Simulation summary

The (001) surface of CoIr2 [C2/c] (4.3 Å film) was studied in SevenNet-0 (machine-learned potential), where its surface energy γ equals 1.48 J/m2.
Within DFT (PBEsol), a (010)-oriented surface of titanium aluminide (TiAl) [C2/m] (slab thickness = 13.2 Å) is found to have a surface energy γ of 2.04 J/m2.
A (110)-oriented surface of PtNiSi2 [P4mm] (slab thickness = 9.2 Å) was studied in PET-OMat-S (machine-learned potential) (remark: doubtful: the cells may differ in a second way, such as a distortion that only some of them made, so their differences needn't come from the stated change), where its surface energy γ equals 0.71 J/m2.
Within DFT (PBE), a (110)-oriented surface of LiMg2Ag [Fm-3m] (slab thickness = 4.7 Å) is found to have a surface energy γ of 0.74 J/m2.
Within PET-OMat-S (machine-learned potential), a (001)-oriented surface of α-cristobalite silica [P41212] (slab thickness = 7.1 Å) is found to have a surface energy γ of 1.90 J/m2. As measured, SiO2 (amorphous) has a mean surface energy of 0.259 J/m² (296 K, surface enthalpy, dried precipitated silica gel, heat of solution calorimetry).
A (100)-oriented surface of matlockite PbFCl (slab thickness = 6.1 Å) was studied in DFT (PBE), where its surface energy γ equals 0.34 J/m2.
Within PET-MAD-S 1.6 (machine-learned potential), a (010)-oriented surface of SnSi2CGe2 [Cm] (slab thickness = 3.7 Å) is found to have a surface energy γ of 0.77 J/m2.
A (010)-oriented surface of zirconium diarsenide (ZrAs2) [Pnma] (slab thickness = 3.6 Å) was studied in DFT (PBEsol) (remark: doubtful: it includes the strain energy of another functional's geometry), where its surface energy γ equals 1.15 J/m2.
Within DFT (PBE), a (100)-oriented surface of Th2S3-type titanium(III) oxide (slab thickness = 7.8 Å) (remark: doubtful: it includes the strain energy of another functional's geometry) is found to have a surface energy γ of 0.66 J/m2.
The (010) surface of orthorhombic PtSi [Pnma] (3.6 Å film) was studied in MACE-MPA-0 (machine-learned potential), where its surface energy γ equals 1.13 J/m2.
A (010)-oriented surface of CoNiCu [Imm2] (slab thickness = 9.0 Å) was studied in DFT (PBE), where its surface energy γ equals 2.05 J/m2.
Within MS2, a (100)-oriented surface of sodium tantalate (NaTaO3) [Cmcm] (slab thickness = 14.4 Å) (remark: doubtful: it includes the strain energy of another functional's geometry) is found to have a surface energy γ of 0.33 J/m2.
Within DFT (LDA), the (110) surface of rock-salt HfC [Fm-3m] (4.9 Å film) is found to have a surface energy γ of 4.18 J/m2. As measured, HfC (phase not stated) has a mean surface energy of 1.825 J/m² (1773 K, multiphase equilibrium).
A (001)-oriented surface of ordered Ge0.5Si0.5O2 [P21/c] (slab thickness = 7.0 Å) was studied in DFT (PBE) (remark: doubtful: it includes the strain energy of another functional's geometry), where its surface energy γ equals 1.41 J/m2.
A (100)-oriented surface of hafnium oxide (HfO2) [Pca21] (slab thickness = 7.8 Å) was studied in SevenNet-l3i5 (machine-learned potential) (remark: doubtful: the cells may differ in a second way, such as a distortion that only some of them made, so their differences needn't come from the stated change), where its surface energy γ equals 1.09 J/m2.
Within DFT (PBEsol), a (10-10)-oriented surface of beta-diplatinum silicide (slab thickness = 11.2 Å) is found to have a surface energy γ of 1.75 J/m2.
A (110)-oriented surface of Heusler Ni2MnSn (slab thickness = 6.4 Å) was studied in DFT (LDA) (remark: doubtful: it includes the strain energy of another functional's geometry), where its surface energy γ equals 1.89 J/m2.
Within WC, a (001)-oriented surface of bismuth disulfide (BiS2) [C2/m] (slab thickness = 4.4 Å) (remark: doubtful: it includes the strain energy of another functional's geometry) is found to have a surface energy γ of 0.23 J/m2.
Within RPBE, a (0001)-oriented surface of InCu3O2 [R-3m] (slab thickness = 6.5 Å) (remark: doubtful: it includes the strain energy of another functional's geometry) is found to have a surface energy γ of -0.01 J/m2.
Within PW91, the (100) surface of AgCuAl2 [Imm2] (8.7 Å film) is found to have a surface energy γ of 1.05 J/m2.
A (001)-oriented surface of α-tungsten disilicide (slab thickness = 7.9 Å) was studied in DFT (r2SCAN) (remark: doubtful: it includes the strain energy of another functional's geometry), where its surface energy γ equals 2.56 J/m2.
A (110)-oriented surface of B1 indium nitride (slab thickness = 9.8 Å) was studied in PET-MAD-S 1.6 (machine-learned potential), where its surface energy γ equals 1.80 J/m2.
Within rigid-ion Morse (force field), a (100)-oriented surface of ordered Mg0.5Zn0.5O [Pmn21] (slab thickness = 8.3 Å) is found to have a surface energy γ of 1.27 J/m2.
A (001)-oriented surface of ordered Ge0.5Sn0.5O2 [P21/c] (slab thickness = 7.7 Å) was studied in DFT (r2SCAN), where its surface energy γ equals 1.63 J/m2.